Simulation summary

crystal	space group	system	method	remark	result
Sr5CaAl2O8F2	Fmm2, #42	Cr substituting for Al	r²SCAN with HSE06 band edges	-	ε(2+/3+) − Ev 0.56 eV; Ec − ε(2+/3+) 5.43 eV; ε(1+/2+) − Ev 1.57 eV; Ec − ε(1+/2+) 4.42 eV; ε(0/1+) − Ev 3.27 eV; Ec − ε(0/1+) 2.73 eV
thortveitite-type In2Si2O7	-	-	r2SCAN	-	Si–O nearest-neighbor distance 1.61 Å; In–O nearest-neighbor distance 2.12 Å
Bi3O2S3	I4/mmm, #139	(001) slab, terminated by S over Bi	r²SCAN+rVV10	-	out-of-plane displacement of outer sulfur atoms (positive away from the slab centre) -0.03 Å
tetragonal LiBO2	-	Be substituting for B, at the defect's most favorable μ limit	r²SCAN with HSE06 band edges	-	defect formation enthalpy with the Fermi energy at midgap -1.05 eV
ordered GeTe0.5Se0.5	Pmc21, #26	(110) slab, terminated by Ge2TeSe over Ge2TeSe	r²SCAN+rVV10	-	surface formation energy 0.30 J m⁻²
Ba2Si5N8	Pmn21, #31	(001) slab, terminated by Si over Ba, from the bulk band edges	r2SCAN	-	electron affinity (EA) 0.19 eV
AgGaSiS4	I-4, #82	Sn substituting for Ga	r²SCAN with HSE06 band edges	-	ZPL position for hole capture by a center of charge 0 2.07 eV; reorganization energy for hole capture by the q = 0 defect 0.59 eV; mean phonon energy Eph for capture of a hole by the 0 charge state 36 meV; lower limit of the Huang-Rhys parameter for hole capture at q = 0 16.7; classical activation energy for non-radiative capture of a hole by the defect with charge 0 0.92 eV; luminescence peak if a centre of charge 0 captures a hole radiatively 1.48 eV
Ti6Pt7Al16	Fm-3m, #225	(100) slab, terminated by a half-occupied layer of Pt over Ti	r2SCAN	-	surface formation energy 1.92 J m⁻²
rocksalt MgO	-	O monovacancy complexed with the H interstitial	r2SCAN	the atom fills the vacancy	ε(1+/3+) − Ev -0.08 eV
Sr2RhSi	R3m, #160	-	r²SCAN+rVV10	-	computed energy band gap 0.00 eV
211 MAX phase Ta2AlC	-	neutral Al monovacancy, Al-rich	r2SCAN	-	unrelaxed defect formation energy 3.09 eV; total magnetic moment change ΔM 0.0 μB
CsCdAsSe3	P21/c, #14	F substituting for Se, Wyckoff site 4e at 0.21, 0.11, 0.47, growth conditions giving the lowest defect formation energy	r²SCAN+rVV10 with HSE06 band edges	further charges may be stable	defect formation energy ΔHD,q (q = +1, EF = EV) 0.03 eV; defect formation energy ΔHD,q (q = 0, EF = EV) 1.58 eV; defect formation energy ΔHD,q (q = -1, EF = EV) 3.09 eV
orthorhombic Cu3Ge	-	(010) slab, terminated by a half-occupied layer of Cu over CuGe	r2SCAN	-	surface formation energy 1.26 J m⁻²
Ti5S8	C2/m, #12	(11-1) slab, terminated by 2 S over 2 Ti	r2SCAN	-	WF 4.76 eV
Ba3Mn2WO9	P-3m1	(0001) surface, ending in half a plane of Mn over BaO3	r2SCAN	-	WF 2.96 eV
sulfoapatite Ba10(PO4)6S	-	(01-11) slab, terminated by O over Ba, O, O, PO, Ba, O, Ba, O, P and BaO3, from the bulk band edges	HSE06	-	IP 4.63 eV
ZrGe2O6	C2/c, #15	Al substituting for Zr	r²SCAN with HSE06 band edges	-	PL FWHM (300 K, electron capture, initial charge 0) 0.77 eV
Fe2TiSi	Fm-3m, #225	Ti monovacancy	r²SCAN with HSE06 band edges	-	ε(1+/2+) − Ev 0.38 eV; Ec − ε(1+/2+) 1.55 eV; ε(0/1+) − Ev 0.40 eV; Ec − ε(0/1+) 1.53 eV; ε(1−/0) − Ev 0.79 eV; Ec − ε(1−/0) 1.14 eV
NiRhP	P4/nmm	(111) surface, ending in P over Rh	r2SCAN	-	WF 5.05 eV
LaY2Ni4Zn2	C2/m, #12	(20-1) slab, terminated by La over Y and, on the other side, terminated by Y over Ni	r2SCAN	-	averaged surface energy E_surf 1.21 J m⁻²; tensile surface stress averaged over both faces and all in-plane directions 1.5 N/m
LaNi4Si	Cmmm, #65	(110) slab, terminated by Ni over NiSi	r2SCAN	-	WF 4.84 eV
AuPO4	C2/c, #15	(11-1) slab, terminated by O (out of PO2) over PO (out of PO2) and O, from the bulk band edges	r2SCAN	-	IP 8.10 eV
Mn3Nb(PO4)6	R3	(10-11) surface, ending in O (out of PO) over O, P, 2 O (out of 3 O) and PO2	r2SCAN	The work function lies outside the usual range, so it may be wrong	WF 9.08 eV
C6H7NO2S	Pc, #7	F substituting for O, site 2a: 0.65 0.28 0.61	r²SCAN+rVV10 with HSE06 band edges	-	ε(1−/1+) − Ev 2.02 eV; Ec − ε(1−/1+) 2.90 eV
BaAg2SnSe4	I222	Ag on Ba's site, in the growth that favours it most	r²SCAN+rVV10 with HSE06 band edges	-	defect formation enthalpy with the Fermi energy at midgap -0.01 eV
Sn0.933Si0.067	Fd-3m	random alloy	r2SCAN	-	formation energy 0.03 eV/atom
YSe2Cl2	C2/m	-	r²SCAN+rVV10	-	electron affinity (EA) of a single layer 4.85 eV; monolayer thickness excluding van der Waals radii 3.78 Å; layer-to-layer distance in the crystal 6.33 Å; shortest interlayer contact 3.51 Å
K2H7P3O9	P-1, #2	(001) slab, terminated by KO2 over K	r2SCAN	-	out-of-plane displacement of outer potassium atoms (positive away from the slab centre) -0.07 Å
La2Ir	P-3m1, #164	-	r²SCAN+rVV10	-	formation energy -0.59 eV/atom
ThTeSeI2	C2/m, #12	-	r²SCAN+rVV10	-	energy of exfoliation 12.9 meV Å⁻²; per-atom exfoliation energy 70 meV/atom; single-layer ionisation potential 5.97 eV
C20H14O2	P-1, #2	C monovacancy, Wyckoff 2i, at 0.25 0.27 0.47 in direct coordinates	r²SCAN+rVV10 with HSE06 band edges	-	ε(0/1+) − Ev 0.26 eV; Ec − ε(0/1+) 3.32 eV
UFeSi	Pnma	(001) surface, ending in U over Si	r2SCAN	-	WF 3.80 eV